Computed values

a free-standing (111) film of 5 cation layers cut from polar orthorhombic (Pca21) HfO2 (polar axis c, at +1.5% biaxial strain, bare) was studied in r2SCAN on r2SCAN+rVV10 geometries (remark: not checked against measurements), where its energy of the corresponding bulk at the same strain with respect to unstrained monoclinic (P21/c) bulk equals 73.8 meV per cation and its vacuum level of the positively polarized surface relative to the negatively polarized surface equals -1.82 eV.